[HSEsol] Na2 O4 Se1 (Fddd), neutral vacant O site, 28-atom supercell: calculated maximum bandgap in the neighbourhood of the Fermi energy = 4.587 eV, calculated HOMO-LUMO energy gap ΔE_HL = 4.587 eV
[WC] β-PtAl, (110)-oriented surface, d_slab = 10.9 Å: density of states within about 0.2 eV of the Fermi energy = 0.402 states/eV per atom
[PBE] Au1 Cu1 Na6 O4 (Cmmm) (remark: doubtful): directionally averaged hole effective mass (harmonic mean) = 6.743 m0
[PBEsol] Hf1 Mo1 N2 (P-6m2), (11-20)-oriented surface, d_slab = 7.2 Å: workfunction = 3.21 eV
[PBE] Al2 Cu1 Ni1 (P4/mmm): enthalpy of formation = -0.45 eV/atom
[MACE-MPA-0 (machine-learned potential)] MgCdZnO3 (P3m1), (11-20) surface, 5.0 Å film: surface formation energy = 0.90 J/m²
[PBEsol+U] Cr3 Li1 O8 (Pnnm) (remark: not the ground state): largest local magnetic moment (spin contribution) = 2.716 μB
[LDA] kesterite Ag2ZnGeS4 (I-4), In-for-Ge substitution, 1/4 substitution (remark: doubtful): total magnetic moment per cell = 0.340 μB, largest local magnetic moment (spin contribution) = 0.021 μB
[PBEsol] B3 Fe2 Ni2 (C2/c), P-for-B substitution (10-fold site), 8.33% P doping: spin polarization near E_F = -31.46 %, total magnetic moment per cell = 9.657 μB, largest local magnetic moment (spin contribution) = 1.320 μB
[PET-MAD-S 1.6 (machine-learned potential)] wurtzite InN (P6_3mc), (11-20)-oriented surface, d_slab = 7.1 Å: surface formation energy = 1.46 J/m²
[PBE] B2 CoFe (Pm-3m), neutral Co vacancy, 32-atom cell: average outward relaxation of the first-neighbor shell around the defect = -0.081 Å, max. displacement of host atoms = 0.081 Å
[PBEsol] C1 N1 Nb1 Ti1 (R3m), (11-20)-oriented surface, d_slab = 9.2 Å (remark: doubtful): density of states within about 0.2 eV of the Fermi energy = 0.326 states/eV per atom
[PBEsol] S3 Se1 Zn4 (P3m1), (11-20)-oriented surface, d_slab = 3.8 Å: average nearest-neighbour interatomic distance = 2.256 Å, slab thickness d between the centres of the outermost atoms = 2.568 Å, minimum atomic pair distance r_min = 2.237 Å
[PBEsol+D3(BJ)] Ge1 S1 Se5 Sn2 (P1), neutral Cu interstitial defect, relative to the pure elements, supercell of 36 atoms (remark: doubtful: it includes the strain energy of another functional's geometry): ΔE_f = -0.27 eV
[PBEsol] As1 Fe2 (P4/nmm), (100)-oriented surface, d_slab = 5.4 Å: average nearest-neighbour interatomic distance = 2.405 Å, slab thickness d between the centres of the outermost atoms = 3.852 Å, minimum atomic pair distance r_min = 2.383 Å
[r2SCAN+D3(BJ)] Ga1 Sb1 (I-4m2), (100)-oriented surface, d_slab = 13.6 Å: calculated bandgap energy = 0.00 eV [measured: bulk Ga1 Sb1 (zincblende, F-43m): band gap 0.67 eV (300 K)]